ωB97M-V/SMD//B3LYP-D4 run on water-induced splitting of the Si–N linkage of Si(NHSiH3)2(OH)-NHSiH3 (a molecular model of silicon nitride) in aqueous media, in neat water with 3 additional explicit waters, direct route without adduct formation (remark: this method missed its lab check) finished: free energy of the pre-reaction complex with respect to the isolated reactants at 25 °C = 17.7 kJ/mol, ΔG(TS) vs. isolated reactants at 25 °C (Si–O formation, Si–N scission, 3 H transfers) = 100.0 kJ/mol, ΔG of the product complex vs. separated reactants (25 °C) = -15.3 kJ/mol
r²SCAN-D4/SMD//B3LYP-D4 run on aqueous H2O2 oxidation of the Si–H bond in the SiGe model cluster SiH(GeH3)2–H, multistep oxidation in 1 M etchant with 3 extra explicit solvent waters (remark: this method missed its lab check) finished: free energy of the pre-reaction complex with respect to the isolated reactants at 25 °C = 27.4 kJ/mol, G(adduct intermediate) − G(separated reactants) at 25 °C = 88.8 kJ/mol, free energy of the second transition state (formation of the H-O bond with cleavage of the Si-H and O-O bonds) with respect to the isolated reactants at 25 °C = 100.6 kJ/mol, ΔG of the product complex vs. separated reactants (25 °C) = -390.6 kJ/mol
ωB97M-V/C-PCM//B3LYP-D4 run on cleavage of the In–Sb bond by H3PO4 in water for the InCl2(H2O)-SbH2 cluster model of InSb, extra explicit waters: 3, etchant: 1 M, path: new group binds to the metal first (remark: this method missed its lab check; includes the metal's uptake of water; the metal may hold too few waters) finished: free energy of the pre-reaction complex with respect to the isolated reactants at 25 °C = 7.8 kJ/mol, activation free energy from the separated reactants to the first transition state (In–O bond formation) at 25 °C = 12.2 kJ/mol, free energy of intermediate 1 (bond not yet cleaved, new ligand other than water bound to the metal) at 25 °C with respect to the separated reactants = -12.7 kJ/mol, Gibbs free energy of TS2 (2 H transfers) relative to the separated reactants at 25 °C = 103.6 kJ/mol, second-intermediate free energy referenced to the free reactants (bond not yet broken, entering group other than water bonded to the metal, 25 °C) = 26.1 kJ/mol, G_rel of the 3rd TS (In-Sb bond-breaking step, T = 25 °C, zero at isolated reactants) = 41.1 kJ/mol
ωB97M-V/C-PCM//B3LYP-D4 run on cleavage of the Mo–O bond by HF in water for the MoO2(OH)-OMoO2OH cluster model of MoO3, extra explicit waters: 3, etchant: 1 M, path: new group binds to the metal first (remark: this method missed its lab check; includes the metal's uptake of water; the metal may hold too few waters; forms with a further bridge, which can be much lower, were left out) finished: free energy of the pre-reaction complex with respect to the isolated reactants at 25 °C = 36.6 kJ/mol, Gibbs free energy of the first transition state (Mo-F bond formation and H transfer) relative to the separated reactants at 25 °C = 35.4 kJ/mol, Gibbs free energy of the intermediate (bond intact, new non-water ligand on the metal) relative to the separated reactants at 25 °C = -43.5 kJ/mol, ΔG‡(TS2) with respect to the separated reactants for Mo–O bond scission at 25 °C = 38.0 kJ/mol, ΔG of the product complex vs. separated reactants (25 °C) = 20.6 kJ/mol
r²SCAN-D4/SMD//B3LYP-D4 run on the aqueous cleavage of the Si-O bond of SiH(OH)2-OSiH3 (a cluster model of hydrogen silsesquioxane) by water, 3 further explicit waters, in pure water, associative path (remark: this method missed its lab check) finished: free energy of the pre-reaction complex with respect to the isolated reactants at 25 °C = 6.3 kJ/mol, G(adduct intermediate) − G(separated reactants) at 25 °C = 68.8 kJ/mol, ΔG of the product complex vs. separated reactants (25 °C) = 17.3 kJ/mol
ωB97M-V/C-PCM//B3LYP-D4 run on cleavage of the Ga–Sb bond by H3PO4 in water for the GaCl2(H2O)-SbH2 cluster model of GaSb, adduct-free direct pathway, 1 M etchant, 3 added explicit waters (remark: this method missed its lab check; includes the metal's uptake of water; the metal may hold too few waters) finished: free energy of the pre-reaction complex with respect to the isolated reactants at 25 °C = 7.8 kJ/mol, ΔG(TS) vs. isolated reactants at 25 °C (Ga–O formation, Ga–Sb scission, 2 H transfers) = 111.4 kJ/mol, ΔG of the product complex vs. separated reactants (25 °C) = 7.6 kJ/mol
ωB97M-V/SMD//B3LYP-D4 run on Si–N bond scission in aqueous Si(CH2SiH3)(OH)2-NHSiH3, a molecular model of SiCN, by H2O with the aid of H3PO4, plus 3 explicit H2O, etchant conc. 1 M, proceeding associatively (remark: this method missed its lab check) finished: free energy of the pre-reaction complex with respect to the isolated reactants at 25 °C = 28.4 kJ/mol, activation free energy from the separated reactants to the first transition state (Si–O bond formation) at 25 °C = 41.8 kJ/mol, G(first intermediate, adduct) − G(separated reactants) at 25 °C = 31.1 kJ/mol, ΔG(IM2) relative to isolated reactants (adduct, T = 25 °C) = 24.8 kJ/mol, G_rel of the 3rd TS (Si-N bond-breaking step, T = 25 °C, zero at isolated reactants) = 27.0 kJ/mol, ΔG of the product complex vs. separated reactants (25 °C) = -30.8 kJ/mol
DLPNO-CCSD(T)/CBS//B3LYP-D4 plus ωB97M-V/SMD solvation run on the aqueous cleavage of the Ge-Si bond of GeH(SiH3)(OH)-SiH3 (a cluster model of SiGe) by water, 3 further explicit waters, in pure water, direct path with no adduct (remark: this method missed its lab check) finished: free energy of the pre-reaction complex with respect to the isolated reactants at 25 °C = 15.6 kJ/mol, G(TS) − G(separated reactants) at 25 °C for forming Ge-O, breaking Ge-Si and transferring H = 183.2 kJ/mol, ΔG of the product complex vs. separated reactants (25 °C) = 3.0 kJ/mol
DLPNO-CCSD(T)/CBS//B3LYP-D4 plus ωB97M-V/SMD solvation run on rupture of the silicon–oxygen bond of the low-k organosilicate model compound Si(OSiH3)2(CH3)-OSiH3 by HF in an aqueous medium, plus 3 explicit H2O, etchant conc. 1 M, proceeding associatively (remark: this method missed its lab check) finished: free energy of the pre-reaction complex with respect to the isolated reactants at 25 °C = 34.7 kJ/mol, Gibbs free energy of the first transition state (Si-F bond formation and 2 H transfers) relative to the separated reactants at 25 °C = 87.1 kJ/mol, G(adduct intermediate) − G(separated reactants) at 25 °C = 77.7 kJ/mol, ΔG of the product complex vs. separated reactants (25 °C) = 25.9 kJ/mol
ωB97M-V/C-PCM//B3LYP-D4 run on aqueous cleavage of the Si-F bond of Si(SiH3)3-F (a cluster model of silicon after a halogen's etch) by HO2⁻ (keeping its O-O bond), plus 3 explicit H2O, etchant conc. 1 M, proceeding associatively (remark: this method missed its lab check) finished: free energy of the pre-reaction complex with respect to the isolated reactants at 25 °C = 14.6 kJ/mol, activation free energy from the separated reactants to the first transition state (Si–O bond formation) at 25 °C = 29.1 kJ/mol, G(adduct intermediate) − G(separated reactants) at 25 °C = -40.5 kJ/mol, ΔG‡(TS2) with respect to the separated reactants for Si–F bond scission at 25 °C = -1.2 kJ/mol, ΔG of the product complex vs. separated reactants (25 °C) = -19.9 kJ/mol
DLPNO-CCSD(T)/CBS//B3LYP-D4 plus ωB97M-V/SMD solvation run on Si–N bond cleavage by aqueous OH⁻ in the silicon nitride cluster model Si(NH2)F2-NH2, plus 3 explicit H2O, etchant conc. 1 M, proceeding associatively (remark: this method missed its lab check) finished: free energy of the pre-reaction complex with respect to the isolated reactants at 25 °C = 36.4 kJ/mol, Gibbs free energy of the first transition state (Si-O bond formation and H transfer) relative to the separated reactants at 25 °C = 45.6 kJ/mol, G(first intermediate, adduct) − G(separated reactants) at 25 °C = -35.6 kJ/mol, Gibbs energy ΔG of transition state 2 (transfer of hydrogen) relative to the infinitely separated reactants at 25 °C = -12.0 kJ/mol, ΔG(IM2) relative to isolated reactants (adduct, T = 25 °C) = -21.3 kJ/mol, Gibbs energy of the third activated complex (breaking of the Si-N bond and transfer of H) minus that of the separated reactants at 25 °C = -14.9 kJ/mol
ωB97M-V/C-PCM//B3LYP-D4 run on aqueous cleavage of the Zn-O bond of Zn(OH)(H2O)2-OIn(OH)2(H2O) (a cluster model of an oxide of In, Ga, Zn or Sn, such as IGZO or ITO) by acid hydrolysis with H3O⁺, 3 additional explicit water molecules, 1 M etchant, hydrolysis (remark: this method missed its lab check; includes the metal's uptake of water; the metal may hold too few waters; forms with a further bridge, which can be much lower, were left out) finished: free energy of the pre-reaction complex with respect to the isolated reactants at 25 °C = -70.5 kJ/mol, relative Gibbs free energy of the Zn–O cleavage TS at 25 °C (separated reactants = 0) = -36.2 kJ/mol, ΔG of the product complex vs. separated reactants (25 °C) = -44.2 kJ/mol